Calculations on vacancy-mediated migration of Fe in titanium diboride (P6/mmm) (substitutional on the Ti site, paired with V_Ti) with PBEsol on r2SCAN geometries (remark: the same calculation in r2SCAN missed its lab check; may not be converged with the cell's size) yield a diffusion activation energy at constant vacancy concentration of 5.22 eV.
With optB86b-vdW on r2SCAN geometries, we obtain for vacancy-mediated migration of Zn in hafnium monocarbide (Fm-3m) (substitutional on the Hf site, paired with V_Hf) (remark: the same calculation in r2SCAN missed its lab check) a diffusion activation energy at constant vacancy concentration of 2.82 eV.
With optB86b-vdW on r2SCAN geometries, we obtain for vacancy-mediated migration of Ta in tungsten carbide (P-6m2) (substitutional on the W site, paired with V_W) (remark: the same calculation in r2SCAN missed its lab check) a diffusion activation energy at constant vacancy concentration of 3.71 eV.
With RPBE on r2SCAN geometries, we obtain for Fe migration by the vacancy mechanism in TiSi2 (Cmcm) (on Ti's site, paired with a vacancy of Ti, axes a < c < b) (remark: the same calculation in r2SCAN missed its lab check; an upper bound) a diffusion activation energy at constant vacancy concentration of 3.59 eV.
Calculations on Pt migration by the vacancy mechanism in NbC (Fm-3m) (on Nb's site, paired with a vacancy of Nb) with optB86b-vdW on r2SCAN geometries (remark: the same calculation in r2SCAN missed its lab check) yield a diffusion activation energy at constant vacancy concentration of 3.53 eV.
Calculations on vacancy-mediated migration of K in molybdenum disilicide (I4/mmm) (substitutional on the Si site, paired with V_Si) with optB86b-vdW on r2SCAN geometries (remark: the same calculation in r2SCAN missed its lab check; may not be converged with the cell's size) yield a diffusion activation energy at constant vacancy concentration of 0.27 eV.
Calculations on Ga migration by the vacancy mechanism in NbN (P-6m2) (on N's site, paired with a vacancy of N) with PBEsol on r2SCAN geometries (remark: the same calculation in r2SCAN missed its lab check) yield a diffusion activation energy at constant vacancy concentration of 2.65 eV.
With optB86b-vdW on r2SCAN geometries, we obtain for Ag migration by the vacancy mechanism in NiSi2 (Fm-3m) (starting from Ag on Ni's site and a vacancy of Ni, whose lowest pair has Ag moved to Si's site) (remark: the same calculation in r2SCAN missed its lab check; an upper bound) a diffusion activation energy at constant vacancy concentration of 2.32 eV.
With optB86b-vdW on r2SCAN geometries, we obtain for Be migration by the vacancy mechanism in Mo2C (Pbcn) (on Mo's site, paired with a vacancy of Mo, axes a < c < b) (remark: the same calculation in r2SCAN missed its lab check) a diffusion activation energy at constant vacancy concentration of 2.06 eV.
Calculations on vacancy-mediated migration of Fe in tungsten semicarbide (P-31m) (substitutional on the W site, paired with V_W) with r2SCAN (remark: this method missed its lab check) yield a diffusion activation energy at constant vacancy concentration of 2.50 eV.
With optB86b-vdW on r2SCAN geometries, we obtain for vacancy-mediated migration of Be in palladium silicide (P-62m) (substitutional on the Pd site, paired with V_Pd) (remark: the same calculation in r2SCAN missed its lab check; the whole cell distorts, so it may depend on the cell's size) a diffusion activation energy at constant vacancy concentration of 0.82 eV.
Calculations on vacancy-mediated migration of Re in trimolybdenum silicide (Pm-3n) (substitutional on the Mo site, paired with V_Mo) with RPBE on r2SCAN geometries (remark: the same calculation in r2SCAN missed its lab check) yield a diffusion activation energy at constant vacancy concentration of 2.66 eV.
With r2SCAN, we obtain for vacancy-mediated migration of Ni in molybdenum phosphide (P-6m2) (substitutional on the Mo site, paired with V_Mo) (remark: this method missed its lab check) a diffusion activation energy at constant vacancy concentration of 3.63 eV.
With PBEsol on r2SCAN geometries, we obtain for vacancy-mediated migration of vanadium in ruthenium monosilicide (Pm-3m) (substitutional on the Si site, paired with V_Si) (remark: the same calculation in r2SCAN missed its lab check; the lone guest isn't fully relaxed; a moment differs between the k-meshes) a diffusion activation energy at constant vacancy concentration of 3.77 eV.
With optB86b-vdW on r2SCAN geometries, we obtain for vacancy-mediated migration of K in purple gold (Fm-3m) (substitutional on the Al site, paired with V_Al) (remark: the same calculation in r2SCAN missed its lab check; may not be converged with the cell's size) a diffusion activation energy at constant vacancy concentration of -0.21 eV.
With PBEsol on r2SCAN geometries, we obtain for vacancy-mediated migration of Ca in hafnium mononitride (Fm-3m) (substitutional on the Hf site, paired with V_Hf) (remark: the same calculation in r2SCAN missed its lab check) a diffusion activation energy at constant vacancy concentration of 4.89 eV.